DFT results

[PBEsol on HSE06 geometries] monoclinic HfO2 (space group P21/c), interstitial Ta, charge +2, spin 1/2, about C1 symmetry, nucleus: O with 4 Hf at 2.13 to 2.25 Å, 3.37 Å from the atom with the most spin: isotropic ¹⁷O hyperfine coupling a = -9.58 MHz, axial ¹⁷O hyperfine coupling b (A∥ = a + 2b) = -2.59 MHz, quadrupole coupling eQVzz/h of ¹⁷O = -0.88 MHz, net spin on the atom (in its Voronoi cell) = 0.035 electrons
[PBEsol on HSE06 geometries] low quartz (SiO₂), Al_Si defect, charge +1, spin 1, about C2 symmetry, nucleus: O with 2 Si at 1.59 to 1.63 Å, 2.54 Å from the atom with the most spin, mean of 2 alike (remark: HSE06, which gave the structure, may spread the hole too far): isotropic ¹⁷O hyperfine coupling a = -3.00 MHz, axial ¹⁷O hyperfine coupling b (A∥ = a + 2b) = -6.80 MHz, quadrupole coupling eQVzz/h of ¹⁷O = -4.37 MHz, net spin on the atom (in its Voronoi cell) = 0.083 electrons
[HSE06] corundum (Al₂O₃), Mg_Al defect, charge +1, spin 1, about C1 symmetry, nucleus: O with 3 Al at 1.87 to 2.05 Å and 1 Mg at 2.36 Å, with the most spin: isotropic ¹⁷O hyperfine coupling a = -25.1 MHz, axial ¹⁷O hyperfine coupling b (A∥ = a + 2b) = -56.6 MHz, quadrupole coupling eQVzz/h of ¹⁷O = -12.4 MHz, field-gradient asymmetry η = 0.21, net spin on the atom (in its Voronoi cell) = 0.728 electrons, net s spin on the atom (in its PAW sphere) = 0.012 electrons